First-principles data

Formula & Symmetry & Method & Result \\
\hline
Mg6AlO8 & Fm-3m & DFT (r2SCAN) & Curie temperature 73 K; mean field temperature 100 K; Curie Weiss temperature 99 K; magnon bandwidth 661 meV \\
Cu3Te3Tl & R-3, no. 148 & r2SCAN+rVV10 & volume 25.6 Å³/atom \\
Sc2NbCrC3 & Cmcm & DFT (r2SCAN) & formation energy -0.55 eV/atom \\
GaPtScZr & Amm2, no. 38 & DFT (r2SCAN) & reflectance (450 nm) 46 %; reflectance (550 nm) 54 %; reflectance (633 nm) 55 %; reflectance (650 nm) 55 % \\